At the HSE06 level, the complex formed by a manganese dopant on a gallium site and a calcium dopant on a gallium site in gallium(III) nitride (charge +1, spin 1, about Cs symmetry, nucleus: Ga with 4 N at 1.93 to 2.07 Å, 3.17 Å from the atom with the most spin) (remark: the isotropic part lacks core polarization) shows a ⁶⁹Ga isotropic hyperfine coupling of 23.8 MHz and a dipolar hyperfine coupling T(⁶⁹Ga) (A∥ = A$_{iso}$ + 2T) of 1.52 MHz.